Simulation summary

## MgPd2PtB (space group P4/mmm, No. 123)
DFT-r2SCAN results
worst-axis resistivity scaling figure of merit ρ0 × λ: 12.1 ×10⁻¹⁶ Ω m²

## Na3Tl(NO3)4 (space group R32)
DFT-HSE06 results
calculated energy gap: 4.83 eV

## La2FeCo3Si4 (space group P-4m2)
DFT-r2SCAN results
5d orbital population per La atom (occupied states): 2.3
occupied La 5d band centre relative to EF: -2.87 eV
4f orbital population per La atom (occupied states): 0.2
occupied La 4f band centre relative to EF: -2.00 eV
3d orbital population per Fe atom (occupied states): 6.9
occupied Fe 3d band centre relative to EF: -2.21 eV

## Tutton salt (NH4)2Be2NiF8·6H2O
r²SCAN+U+rVV10 results
formation enthalpy: -1.54 eV atom⁻¹

## Ti5MnFe6 (space group Immm, No. 71)
DFT-r2SCAN results
μ0M: 0.60 T
DOS spin polarization at EF: -37 %

## HfNi9Sn2 (space group P4/mmm)
DFT-r2SCAN results
σ_abs/V for a small spherical nanoparticle in water at λ = 400–700 nm: 17 μm²/μm³
σ_abs/V for a small spherical nanoparticle in water at λ = 700–1350 nm: 2.9 μm²/μm³

## CrNb2O6 (space group C2/c, No. 15)
r²SCAN+U results
elastic constant C46: -12.7 GPa

## YScRu (space group P-62m, No. 189)
DFT-r2SCAN results
Bader partial charge averaged over Y sites: 1.47 e
Bader partial charge averaged over Sc sites: 1.29 e
Bader partial charge averaged over Ru sites: -2.76 e

## CsTbSnI6 (space group P312)
r²SCAN+rVV10 shifted to the HSE06 gap results
remark: 4f levels left out
photon energy hν at the 1 per micron onset of direct absorption: 3.43 eV
calculated excess of the optical onset over the energy gap: 0.00 eV
photon energy hν at the 10 per micron onset of direct absorption: 3.51 eV
direct absorption coefficient at 589 nm: 0.00 per μm
ideal PCE at 0.5 μm absorber thickness (direct transitions only): 1.5 %

## CaPdZn2Ga (space group Imm2, No. 44)
DFT-r2SCAN results
mean Bader atomic volume of calcium: 14.4 Å3
mean Bader atomic volume of palladium: 23.1 Å3
mean Bader atomic volume of zinc: 18.1 Å3
mean Bader atomic volume of gallium: 20.0 Å3

## EuRu2Si2 (space group I4/mmm)
DFT-r2SCAN results
minimum Ru–Si interatomic distance: 2.37 Å
minimum Eu–Ru interatomic distance: 3.23 Å

## Mg3Ni9C2P (space group P-3m1, No. 164)
DFT-r2SCAN results
σ_abs/V for a small spherical nanoparticle in water at λ = 400–700 nm: 23 μm²/μm³
σ_abs/V for a small spherical nanoparticle in water at λ = 700–1350 nm: 6.2 μm²/μm³

## CaCo2As2 (space group I4/mmm, No. 139)
DFT-r2SCAN results
Bader partial charge averaged over Ca sites: 1.41 e
Bader partial charge averaged over Co sites: 0.00 e
Bader partial charge averaged over As sites: -0.70 e

## LaScSi (space group P4/nmm, No. 129)
DFT-r2SCAN results
imaginary part of the dielectric constant due to interband transitions at 3 eV: 12
imaginary part of the dielectric constant due to interband transitions at 5 eV: 6.2

## C23H13Cl2NO (space group P-1)
r²SCAN+rVV10 results
2p orbital population per N atom (occupied states): 3.5
centre of gravity of the occupied N 2p states with respect to the top of the valence band: -4.70 eV
3p orbital population per Cl atom (occupied states): 5.1
centre of gravity of the occupied Cl 3p states with respect to the top of the valence band: -3.98 eV

## YSe2 (space group P4/nmm, No. 129)
DFT-r2SCAN results
average interband ε₂ between 800 and 2500 nm: 0.72